Computed values

crystal & symmetry & case & functional & result \\
\hline
TiPd$_2$ & I4/mmm & Pb$_\text{Pd}$ center, 1-in-18 replacement & PBEsol & density of electronic states g(E) within roughly 0.4 eV on either side of the Fermi level 0.575 states/eV per atom \\
ScFe$_5$Ga$_7$ & Cm & Sc$_\text{Ga}^{0}$ center (next to 5 Fe, 5 Ga and 2 Sc), calculated in a cell of 26 atoms & LDA & density of electronic states g(E) within roughly 0.4 eV on either side of the Fermi level 0.629 states/eV per atom; spin polarisation near the Fermi level -18.68 %; net spin magnetic moment per cell 17.98 Bohr magnetons; largest atomic spin magnetic moment 2.364 Bohr magnetons \\